Simulation summary

The (001) surface plane of rutile hafnium dioxide (d_slab = 6.4 Å) was studied in PBE (remark: doubtful: it includes the strain energy of another functional's geometry), where its surface energy equals 1.5 J/m2.